Simulation summary

Ti2MoAl (Fm-3m) by LAK => mean atomic volume 16.5 Å³ per atom
KTl2InBr4 (P2/m) by PET-MAD-S 1.6 (machine-learned potential) => mean atomic volume 36.8 Å³ per atom
YSc3In2N6 (P3m1), +3% biaxial strain in the (10-10) plane by r²SCAN-L => mean atomic volume 12.9 Å³ per atom
Ga5AgS8 (F-43m) by GGA-PBEsol => mean atomic volume 19.0 Å³ per atom